formula	case	theory	Ge–N interatomic distance for the new bond in the product structure [Å]	H–O interatomic distance for the new bond in the product structure [Å]
α-cristobalite SiO2(101) with a single-silanol density of 4.9 nm⁻²	reaction O-GeH3* + NH3 → O-GeH2(NH2)* + H2 (co-reactant's ligand exchange; following O-H* + Ge2H6 → O-GeH3* + GeH4; the grafted Ge is bonded to one O of the surface; GeH3 = germyl), in-plane supercell area of 1.63 nm²	r²SCAN+rVV10	1.85	1.00